Calculated properties

We ran DFT-PBEsol on S diffusion along the coincidence interface of Ir(111) with Ti-terminated TiN(111) (matched at 16:13 surface cells, rotated by 13.9°, TiN strained by 0.8% and 0.8%) (remark: the same calculation in r2SCAN missed its lab check; an idealized interface) and found that its substitutional S energy relative to the most stable S site there is 0.07 eV, its energy of the S–vacancy complex on Ir sites above the most stable S configuration there is 0.00 eV and its interstitial or interstitialcy S defect energy, with the most stable S state there as zero is 0.76 eV.